[HSEsol] TiTaCr in No. 74: atomic volume = 14.8 A^3/atom
[PBEsol] tetragonal AgGaS2, +2.4% biaxial strain in the (100) plane: hole eff. mass (directional harmonic avg.) = 0.349 m_e, median photon energy of the optical transitions = 5.046 eV, strain energy = 4.661 meV atom⁻¹, mean in-plane stress (negative in compression) = 1.540 GPa
[HSE06] LaCoAs2 in No. 129: density of electronic states g(E) within roughly 0.2 eV on either side of the Fermi level = 0.357 states/eV per atom, spin polarization P close to the Fermi level = 3.25 %, largest on-site spin moment = 0.770 μ_B
[r2SCAN] MgCuInTe3 in No. 8: atomic volume = 31.5 A^3/atom
[r2SCAN] CrGeAl2 in No. 139, at 10 GPa: net magnetization = 0.00 μ_B/atom
[PBEsol] CoCu4In in F-43m: atomic volume = 12.9 A^3/atom
[HSE06] FeCoNi6 in No. 63, -0.5% biaxial strain in the (010) plane: calculated electronic band gap = 0.00 eV
[EV93] ordered In0.5Al0.5Cl3 in No. 5: mean electronic dielectric constant ε∞ = 2.930, onset energy of strong light absorption (abs. coeff. 10/μm) = 4.670 eV, optical reflectivity at a wavelength of 589 nm = 9.036 %, real part of the complex refractive index at 589 nm = 1.860, imaginary part of the refractive index at 589 nm = 0.000, real part of the complex refractive index at 193 nm = 2.259
[PBEsol] MgCd2Te3 in No. 21, C222 order with 27% unlike pairs: E_form = -0.45 eV atom⁻¹
[LDA] ScGeTe4 in No. 36: density of electronic states g(E) within roughly 0.4 eV on either side of the Fermi level = 0.435 states/eV per atom
[HLE17] CuTa2O6 in No. 65: net magnetization = 0.11 μ_B/atom
[PBEsol] Co2Mn in No. 140: calculated electronic band gap = 0.00 eV
[OFR2] HfTi2Pt4Sb4 in Aem2 (remark: doubtful: it includes the strain energy of another functional's geometry): E_form = -0.84 eV atom⁻¹
[r2SCAN] ZnSc2GeN4 in I-42m: atomic volume = 13.0 A^3/atom
[PBEsol] Fe4Co3 in I4/mmm, at 16 GPa: density of electronic states g(E) within roughly 0.2 eV on either side of the Fermi level = 0.801 states/eV per atom, spin polarization P close to the Fermi level = -52.81 %, largest on-site spin moment = 2.592 μ_B
[PBEsol+D3(BJ)] Hg6S3Se2Te in No. 160 (remark: doubtful: it includes the strain energy of another functional's geometry): E_form = -0.22 eV atom⁻¹
[r2SCAN] GeTe2 in No. 92: hole eff. mass (directional harmonic avg.) = 0.388 m_e
[vdW-DF] CoPt2Pd in No. 123: density of electronic states g(E) within roughly 0.2 eV on either side of the Fermi level = 1.044 states/eV per atom, average vF = 3.871 10⁵ m/s, spin polarization P close to the Fermi level = -31.39 %, largest on-site spin moment = 1.937 μ_B
[r2SCAN] V3Cr4 in No. 148, -0.5% uniaxial strain along [0001]: atomic volume = 12.0 A^3/atom
[MN12-SX] YBi2Cu3O6 in C2/m: calculated minimum direct band gap = 2.882 eV
[r2SCAN+rVV10] chloranil (C6Cl4O2) (remark: doubtful): conduction-band effective mass = 3.57 m_e
[PBE0] Ba2SnI6 in R-3m, on the lattice of Sr2SnI6: calculated electronic band gap = 3.03 eV
[SevenNet-l3i5 (machine-learned potential)] Nb5MoRu4 in P4/mmm: G_VRH = 22.57 GPa, Young's modulus (Voigt–Reuss–Hill average) = 65.58 GPa, second-order elastic constant C11 = 239.7 GPa, second-order elastic constant C12 = 234.3 GPa, second-order elastic constant C13 = 221.4 GPa, second-order elastic constant C33 = 256.3 GPa
[PBEsol+DMFT] V3Si5C8 in No. 156, on the lattice of Ta3Si5C8: calculated electronic band gap = 0.00 eV
[MACE-MPA-0 (machine-learned potential)] CrRhAu in No. 129 (remark: not the ground state): atomic volume = 15.5 A^3/atom
[r2SCAN] ScHfIn4 in No. 216: optical reflectivity at a wavelength of 589 nm = 63.91 %, imaginary part of the refractive index at 589 nm = 4.400, real part of the complex refractive index at 193 nm = 0.607, imaginary part of the refractive index at 193 nm = 2.487
[r2SCAN-L] TaSe2 in Fmm2, +2% biaxial strain in the (010) plane: density of electronic states g(E) within roughly 0.2 eV on either side of the Fermi level = 0.859 states/eV per atom, average vF = 2.419 10⁵ m/s
[r2SCAN] KLaFeCl6 in No. 149, on the lattice of KYFeCl6 (remark: doubtful: the cells may be in different spin or electronic states, so their differences needn't come from the stated change): density of electronic states g(E) within roughly 0.2 eV on either side of the Fermi level = 0.619 states/eV per atom, spin polarization P close to the Fermi level = -100 %
[LDA] Ti3Nb2V2N7 in No. 160: density of electronic states g(E) within roughly 0.4 eV on either side of the Fermi level = 0.589 states/eV per atom
[AM05] Pb3CdBi in P21/m: density of electronic states g(E) within roughly 0.2 eV on either side of the Fermi level = 0.467 states/eV per atom
[RPA@PBEsol] hexagonal NiSe in No. 194 (remark: doubtful: it includes the strain energy of another functional's geometry): E_form = -0.25 eV atom⁻¹; vs experimental value: NiSe (phase not stated): formation enthalpy -74.9 kJ/mol (298 K)
[BEEF-vdW] HfZrMn3Ge4 in No. 42: net magnetization = 0.56 μ_B/atom